First-principles data

KNaSn₂Sr₃ (space group R3m) by r2SCAN → density 3.55 g/cm3, formation energy with respect to competing phases 37 meV atom⁻¹, cohesive energy 2.50 eV/atom
Cs₃IO₅ (space group Cmcm) by r2SCAN → density 5.05 g/cm3, formation energy with respect to competing phases -59 meV atom⁻¹, cohesive energy 3.19 eV/atom
K2LiBaCl5 (space group I4/mcm) by PBE → density 2.76 g/cm3, formation energy with respect to competing phases 39 meV atom⁻¹, cohesive energy 3.52 eV/atom
MnPt₂Zr (space group Fm3̄m) by r2SCAN → density 13.06 g/cm3, formation energy with respect to competing phases 94 meV atom⁻¹, cohesive energy 5.96 eV/atom, density of states at the Fermi level 0.57 per eV per atom
AgAs₂Cs₅ (space group R3̄m) by r²SCAN+rVV10 → density 4.89 g/cm3, formation energy with respect to competing phases -12 meV atom⁻¹, cohesive energy 2.14 eV/atom
CCuMn₃ (space group Pm3̄m) by r2SCAN → density 6.48 g/cm3, cohesive energy 4.26 eV/atom, density of states at the Fermi level 0.411 per eV per atom
Na2CdO2 (space group Pbcn) by r2SCAN → density 4.34 g/cm3, formation energy with respect to competing phases 8 meV atom⁻¹, cohesive energy 3.12 eV/atom
Cs2SrI6 (space group P4/mnc) by PBE → density 3.27 g/cm3, formation energy with respect to competing phases 205 meV atom⁻¹, cohesive energy 2.32 eV/atom